Simulation summary

| formula | space group | theory | result |
|---|---|---|---|
| Zn5TeSe4 | I-4m2 | r²SCAN | bulk modulus B 62 GPa |
| tetragonal WCr2(105) slab | I4/mmm, tetragonal | r²SCAN | surface formation energy 3.19 J m-2 |